DFT results

Within rVV10, a nanosheet of GaGeSbTe4 (R3m) (2 ML) is found to have an average nearest-neighbor distance of 2.916 Å, a vertical distance between the top and bottom atoms of 25.01 Å and a mean interlayer spacing ⟨d⟩ of 13.90 Å.

The (001) surface of CoB (cobalt monoboride) (Pnma) (3.9 Å slab) was studied in DFT (LDA), where its average nearest-neighbor distance equals 1.845 Å, its film thickness t from the outermost nuclear positions equals 2.629 Å and its min. internuclear distance equals 1.726 Å.

Within DFT-PBEsol, IrPtSi2(100) (Pmn21) (3.5 Å slab) is found to have an average nearest-neighbor distance of 2.365 Å, a film thickness t from the outermost nuclear positions of 2.444 Å and a min. internuclear distance of 2.365 Å.

Within DFT-PBEsol, the (11-20) surface of CsBrF6 (cesium hexafluorobromate(V)) (R-3) (4.0 Å slab) is found to have an average nearest-neighbor distance of 2.028 Å, a film thickness t from the outermost nuclear positions of 2.684 Å and a min. internuclear distance of 1.882 Å.

Cl6Tl2W(111) (Fm-3m) (17.4 Å slab) was studied in DFT-PBE, where its average nearest-neighbor distance equals 2.600 Å, its film thickness t from the outermost nuclear positions equals 14.43 Å and its min. internuclear distance equals 2.367 Å.

Pb6S3SeTe2(110) (P2/m) (3.8 Å slab) was studied in DFT-PBE, where its average nearest-neighbor distance equals 2.767 Å, its film thickness t from the outermost nuclear positions equals 2.933 Å and its min. internuclear distance equals 2.572 Å.

A nanosheet of Hf2S2Se4Ta (Cm) (thickness 1 layer) was studied in PBE+D3(BJ), where its average nearest-neighbor distance equals 2.572 Å, its vertical distance between the top and bottom atoms equals 3.287 Å, its length of lattice vector a equals 3.584 Å and its lattice parameter b equals 18.64 Å.

ordered Hf0.5Ti0.5Si2(010) (Amm2) (3.6 Å slab) was studied in DFT-PBE, where its average nearest-neighbor distance equals 2.435 Å, its film thickness t from the outermost nuclear positions equals 4.667 Å and its min. internuclear distance equals 2.345 Å.

Within DFT-PBEsol, InMo3Te3(0001) (P63/m) (9.1 Å slab) is found to have an average nearest-neighbor distance of 2.744 Å, a film thickness t from the outermost nuclear positions of 7.016 Å and a min. internuclear distance of 2.429 Å.

Within r²SCAN+D3(BJ), a nanosheet of InSbSeTe2 (R3m) (2 ML) is found to have an average nearest-neighbor distance of 2.922 Å, a vertical distance between the top and bottom atoms of 16.77 Å and a mean interlayer spacing ⟨d⟩ of 9.999 Å.

Within DFT-PBEsol, Ag3Zn(111) (Pm-3m) (9.2 Å slab) is found to have an average nearest-neighbor distance of 2.805 Å, a film thickness t from the outermost nuclear positions of 6.921 Å and a min. internuclear distance of 2.795 Å.

Within DFT-PBEsol, HfSiTa(010) (Ima2) (9.5 Å slab) is found to have an average nearest-neighbor distance of 2.610 Å, a film thickness t from the outermost nuclear positions of 8.077 Å and a min. internuclear distance of 2.459 Å.

The (111) surface of purple plague (Al2Au) (Fm-3m) (17.3 Å slab) was studied in DFT-PBEsol, where its average nearest-neighbor distance equals 2.585 Å, its film thickness t from the outermost nuclear positions equals 15.37 Å and its min. internuclear distance equals 2.556 Å.

A (001) slab of Al5Cu (thickness ≈ 13 Å, indexed as {111} in the underlying cubic cell, Pt substituted for the outermost Al) was studied in DFT (LDA), where its average nearest-neighbor distance equals 2.545 Å, its vertical distance between the top and bottom atoms equals 10.80 Å and its distance from a substituted site to the nearest host atom in the film equals 2.475 Å.

Within DFT-PBE, CSi3(11-20) (R3m) (3.4 Å slab) is found to have an average nearest-neighbor distance of 1.915 Å, a film thickness t from the outermost nuclear positions of 2.735 Å and a min. internuclear distance of 1.772 Å.

Within DFT (LDA), B20 ruthenium monosilicide(001) (9.3 Å slab) is found to have an average nearest-neighbor distance of 2.383 Å, a film thickness t from the outermost nuclear positions of 7.682 Å and a min. internuclear distance of 2.362 Å.

Ag2In5(001) (C2/m) (21.3 Å slab) was studied in DFT-PBEsol, where its average nearest-neighbor distance equals 2.969 Å, its film thickness t from the outermost nuclear positions equals 20.35 Å and its min. internuclear distance equals 2.853 Å.

The (11-20) surface of MgScGaO4 (R3m) (6.7 Å film) was studied in DFT-PBE, where its average nearest-neighbor distance equals 1.940 Å, its film thickness t from the outermost nuclear positions equals 5.308 Å and its min. internuclear distance equals 1.870 Å.

Within DFT-PBE, ordered Cs0.5Rb0.5I(11-20) (R-3m) (10.8 Å slab) is found to have an average nearest-neighbor distance of 3.677 Å, a film thickness t from the outermost nuclear positions of 8.085 Å and a min. internuclear distance of 3.602 Å.

D022 Pt3V(100) (5.8 Å slab) was studied in DFT-PBEsol, where its average nearest-neighbor distance equals 2.670 Å, its film thickness t from the outermost nuclear positions equals 3.809 Å and its min. internuclear distance equals 2.642 Å.

CuO2Sr(001) (Cmcm) (8.0 Å slab) was studied in DFT-PBE, where its average nearest-neighbor distance equals 2.038 Å, its film thickness t from the outermost nuclear positions equals 6.123 Å and its min. internuclear distance equals 1.877 Å.

Within DFT-PBEsol, ordered Ga0.5Al0.5As(110) (Pmn21) (3.6 Å slab) is found to have an average nearest-neighbor distance of 2.432 Å, a film thickness t from the outermost nuclear positions of 3.200 Å and a min. internuclear distance of 2.422 Å.

Fe2NiPt(110) (Pmmm) (4.2 Å slab) was studied in DFT-PBEsol, where its average nearest-neighbor distance equals 2.432 Å, its film thickness t from the outermost nuclear positions equals 2.197 Å and its min. internuclear distance equals 2.392 Å.

Within DFT-PBEsol, AlGaN3Sc(11-20) (P3m1) (8.1 Å slab) is found to have an average nearest-neighbor distance of 1.903 Å, a film thickness t from the outermost nuclear positions of 6.845 Å and a min. internuclear distance of 1.809 Å.